Computed values

[PBEsol on HSE06 geometries] 4H-silicon carbide, defect pair of oxygen in an interstitial position and oxygen in an interstitial position, 4H polytype, charge +1, spin 1/2, about Cs symmetry, nucleus: C with 1 O at 1.39 Å and 2 Si at 1.81 Å, with the most spin (remark: this charge is never the stable one): isotropic ¹³C hyperfine coupling constant = 76.7 MHz, b(¹³C) (where A∥ = a + 2b) = 66.4 MHz, Voronoi spin population of the atom = 0.634 electrons